First-principles data

According to HSE06, Ag_Pd (q = 0) in PdAgO3 in Cmmm, no. 65 (30-atom cell) has a DOS within ~0.4 eV of EF of 0.231 states/eV per atom.
According to MS-B86bl, Co5Pd2Ni in R3m, no. 160 has a DOS within ~0.4 eV of EF of 0.951 states/eV per atom, a spin polarization near the Fermi level of -65.54 % and a maximum site-projected spin moment of 1.903 μ_B.
At the optB86b-vdW level, RuCuAl4 in P4/mmm shows a DOS within ~0.4 eV of EF of 0.482 states/eV per atom.
At the SCAN level, SnSi3 in Pm, no. 6 shows a DOS within ~0.4 eV of EF of 0.106 states/eV per atom.
According to HSE06, Pd substituting for Pt in L12 TiPt3 in Pm-3m (1 in 24) has a DOS within ~0.4 eV of EF of 0.326 states/eV per atom.
At the r2SCAN level, Zn_Ga in LaPt4CuGa2 in R-3m, no. 166 (1 in 8) shows a DOS within ~0.4 eV of EF of 0.399 states/eV per atom.
At the r²SCAN+rVV10 level, TaSn4Se10 in P-3m1 (remark: doubtful: the cell's symmetry or starting geometry may have kept it from a lower structure) shows a DOS within ~0.4 eV of EF of 0.202 states/eV per atom.
At the HISS level, a neutral Zr vacancy (4-fold site) in Zr2TiN2 in C2/m (30-atom cell) shows a DOS within ~0.4 eV of EF of 0.299 states/eV per atom.